According to r2SCAN meta-GGA, the LiCu3Zr2O6(110) surface [C2/m] (on: cation) (remark: with the H2O split) has an adsorption energy for H2O bound to a cationic metal or metalloid centre of -1.73 eV.